Cr2(SO4)3 in R-3; r2SCAN+U; average self-force constant of Cr 362 N/m; average self-force constant of S 1231 N/m; average self-force constant of O 389 N/m
P2Te2O9 in Cc; r²SCAN; average self-force constant of P 960 N/m; average self-force constant of Te 355 N/m; average self-force constant of O 308 N/m
KPaAs2 in R-3m; r2SCAN+rVV10; average self-force constant of K 33 N/m; average self-force constant of Pa 195 N/m; average self-force constant of As 101 N/m
Ba4ZrSe6 in R-3c; r2SCAN+rVV10; average self-force constant of Ba 67 N/m; average self-force constant of Zr 137 N/m; average self-force constant of Se 79 N/m
SrNi2Ge2 in I4/mmm; r²SCAN; average self-force constant of Sr 82 N/m; average self-force constant of Ni 106 N/m; average self-force constant of Ge 134 N/m
In2AlAsSe3 in Cm; r2SCAN+rVV10; average self-force constant of In 139 N/m; average self-force constant of Al 167 N/m; average self-force constant of As 166 N/m; average self-force constant of Se 118 N/m
SrHf4(AsO4)6 in R-3; r²SCAN; average self-force constant of Sr 80 N/m; average self-force constant of Hf 398 N/m; average self-force constant of As 823 N/m; average self-force constant of O 286 N/m
Zn7P10 in Fdd2; r²SCAN; average self-force constant of Zn 89 N/m; average self-force constant of P 195 N/m
TeS in P2_12_12_1; r2SCAN+rVV10; average self-force constant of Te 113 N/m; average self-force constant of S 107 N/m
ZnNiMnF6 in P-31c; r2SCAN+U; average self-force constant of Zn 184 N/m; average self-force constant of Ni 245 N/m; average self-force constant of Mn 143 N/m; average self-force constant of F 110 N/m
SnH5C2PO3 in Cc; r2SCAN+rVV10; average self-force constant of Sn 176 N/m; average self-force constant of H 222 N/m; average self-force constant of C 777 N/m; average self-force constant of P 924 N/m; average self-force constant of O 317 N/m
ordered Sr0.75Ca0.25O in Cmmm; r²SCAN; average self-force constant of Sr 134 N/m; average self-force constant of Ca 108 N/m; average self-force constant of O 96 N/m
Rb2MnU3O11 in R-3c; r2SCAN+U; average self-force constant of Rb 55 N/m; average self-force constant of Mn 102 N/m; average self-force constant of U 602 N/m; average self-force constant of O 163 N/m
C12H16MgO8 in P2_1/c; r2SCAN+rVV10; average self-force constant of Mg 183 N/m; average self-force constant of H 232 N/m; average self-force constant of C 816 N/m; average self-force constant of O 466 N/m
Mg3MoN3 in Cmcm; r²SCAN; average self-force constant of Mg 128 N/m; average self-force constant of Mo 368 N/m; average self-force constant of N 223 N/m
CuAlZrS4 in Imma; r²SCAN; average self-force constant of Cu 63 N/m; average self-force constant of Al 109 N/m; average self-force constant of Zr 161 N/m; average self-force constant of S 141 N/m